{"formula": "LuSr2SbO6", "sg": "R-3", "xc": "r2SCAN meta-GGA", "nearest neighbours (Sb–O) [Å]": 1.98, "nearest neighbours (Lu–O) [Å]": 2.18, "nearest neighbours (Sr–O) [Å]": 2.54}
{"formula": "MnAgRbSe2", "sg": "Cmme", "xc": "r2SCAN+rVV10", "nearest neighbours (Ag–Se) [Å]": 2.47, "nearest neighbours (Mn–Se) [Å]": 2.54, "nearest neighbours (Rb–Se) [Å]": 3.53}
{"formula": "Rb3Ca2F7", "sg": "I4/mmm", "xc": "r2SCAN meta-GGA", "nearest neighbours (Ca–F) [Å]": 2.22, "nearest neighbours (Rb–F) [Å]": 2.72}
{"formula": "K2SeS2O6", "sg": "P21/c", "xc": "r2SCAN meta-GGA", "nearest neighbours (S–O) [Å]": 1.45, "nearest neighbours (Se–S) [Å]": 2.28, "nearest neighbours (K–O) [Å]": 2.67}
{"formula": "NbWMo2", "sg": "Immm", "xc": "r2SCAN meta-GGA", "nearest neighbours (W–Mo) [Å]": 2.74, "nearest neighbours (Nb–W) [Å]": 2.77}
{"formula": "Sc6Zn2Ga", "sg": "Immm", "xc": "r2SCAN meta-GGA", "nearest neighbours (Zn–Zn) [Å]": 2.41, "nearest neighbours (Sc–Zn) [Å]": 2.67, "nearest neighbours (Sc–Ga) [Å]": 2.88}
{"formula": "Ni8RuSe8", "sg": "Fm-3m", "xc": "r2SCAN meta-GGA", "nearest neighbours (Ni–Se) [Å]": 2.29, "nearest neighbours (Ru–Se) [Å]": 2.49}
{"formula": "RuBr2Cl2", "sg": "Cmmm", "xc": "r2SCAN+rVV10", "nearest neighbours (Ru–Cl) [Å]": 2.26, "nearest neighbours (Ru–Br) [Å]": 2.52}
{"formula": "La2Pt8B", "sg": "Amm2", "xc": "r2SCAN meta-GGA", "nearest neighbours (Pt–B) [Å]": 2.10, "nearest neighbours (Pt–Pt) [Å]": 2.67, "nearest neighbours (La–Pt) [Å]": 3.01}
{"formula": "V12ZnGe3", "sg": "Pmmm", "xc": "r2SCAN meta-GGA", "nearest neighbours (V–V) [Å]": 2.36, "nearest neighbours (V–Ge) [Å]": 2.63, "nearest neighbours (V–Zn) [Å]": 2.66}
{"formula": "Ru2PaGd", "sg": "P4/mmm", "xc": "r2SCAN meta-GGA", "nearest neighbours (Pa–Ru) [Å]": 2.83, "nearest neighbours (Gd–Ru) [Å]": 3.14}
{"formula": "Sn2Pt2Ba", "sg": "C2/m", "xc": "r2SCAN meta-GGA", "nearest neighbours (Pt–Sn) [Å]": 2.68, "nearest neighbours (Ba–Pt) [Å]": 3.39}
{"formula": "AgCsI2", "sg": "I4/mcm", "xc": "r2SCAN+rVV10", "nearest neighbours (Ag–I) [Å]": 2.89, "nearest neighbours (Cs–I) [Å]": 3.83}
{"formula": "ZnMg2Cl6", "sg": "P-31m", "xc": "r2SCAN+rVV10", "nearest neighbours (Zn–Cl) [Å]": 2.46, "nearest neighbours (Mg–Cl) [Å]": 2.50}
{"formula": "Bi2Sc2Ba2As", "sg": "I4/mmm", "xc": "r2SCAN+rVV10", "nearest neighbours (Sc–As) [Å]": 2.54, "nearest neighbours (Ba–As) [Å]": 3.13, "nearest neighbours (Sc–Bi) [Å]": 3.30}
{"formula": "ZnFeSc2C", "sg": "P4/mmm", "xc": "r2SCAN meta-GGA", "nearest neighbours (Fe–C) [Å]": 1.84, "nearest neighbours (Sc–C) [Å]": 2.28, "nearest neighbours (Sc–Zn) [Å]": 2.93}
{"formula": "Sn2Pd", "sg": "Fm-3m", "xc": "r2SCAN meta-GGA", "nearest neighbours (Pd–Sn) [Å]": 2.81}
{"formula": "SnCuYTe2Se", "sg": "Cmcm", "xc": "r2SCAN+rVV10", "nearest neighbours (Cu–Se) [Å]": 2.52, "nearest neighbours (Cu–Te) [Å]": 2.62, "nearest neighbours (Y–Se) [Å]": 2.84, "nearest neighbours (Sn–Se) [Å]": 3.14}
{"formula": "IrSi", "sg": "P21/c", "xc": "r2SCAN meta-GGA", "nearest neighbours (Ir–Si) [Å]": 2.40}
{"formula": "TlRbGeOSe2", "sg": "C2/m", "xc": "r2SCAN+rVV10", "nearest neighbours (Ge–O) [Å]": 1.84, "nearest neighbours (Ge–Se) [Å]": 2.29, "nearest neighbours (Tl–Se) [Å]": 2.96, "nearest neighbours (Rb–O) [Å]": 3.05}
{"formula": "BeNiPdO4", "sg": "Imma", "xc": "r2SCAN+U", "nearest neighbours (Be–O) [Å]": 1.63, "nearest neighbours (Pd–O) [Å]": 2.01, "nearest neighbours (Ni–O) [Å]": 2.04}
{"formula": "V6C2N", "sg": "P-3m1", "xc": "r2SCAN meta-GGA", "nearest neighbours (V–N) [Å]": 1.99, "nearest neighbours (V–C) [Å]": 2.00}
{"formula": "NpPaCs2Se6", "sg": "Fm-3m", "xc": "r2SCAN+rVV10", "nearest neighbours (Pa–Se) [Å]": 2.74, "nearest neighbours (Np–Se) [Å]": 2.77, "nearest neighbours (Cs–Se) [Å]": 3.89}
{"formula": "Zn7Ag", "sg": "Fm-3m", "xc": "r2SCAN meta-GGA", "nearest neighbours (Ag–Zn) [Å]": 2.74, "nearest neighbours (Zn–Zn) [Å]": 2.74}